OsAl (Pm-3m), one F atom captured by the Os monovacancy, F coordinated by 2 Al, vacancy formation energy included, F from HF releasing H2, removed Os referenced to elemental Os / r2SCAN meta-GGA (remark: not checked against measurements) / E_sol (no ZPE): 2.30 eV / E_sol (with ZPE): 2.22 eV
Ru2Al3 (I4/mmm), one N atom captured by the Al monovacancy, most stable of the nonequivalent Al vacancy sites, N with 1 Al and 4 Ru neighbors, including vacancy formation, N and Al chemical potentials set by N2 gas and pure Al / r2SCAN meta-GGA (remark: not checked against measurements) / E_sol (no ZPE): 2.99 eV / E_sol (with ZPE): 3.00 eV
HfSiO4 (amorphous), one He atom, most stable site in a single supercell, center 2.7 Å from the nearest unperturbed host atom, shortest guest–host distance d(He–O) = 2.72 Å / PBE0-D3(BJ) on r²SCAN+rVV10 geometries (remark: not checked against measurements; a learned potential made the glass) / ΔE_sol (free gas → dissolved state, negative if exothermic): -0.03 eV
TiSi2 (Fddd), Mn_Si, chemical potentials bounded by the elemental phases or spontaneous vacancy formation, competing compounds not considered / optB86b-vdW on r²SCAN geometries (remark: not checked against measurements) / dissolution energy of Mn from bulk Mn (Ti-rich): 0.71 eV / dissolution energy of Mn from bulk Mn (Si-rich): 1.54 eV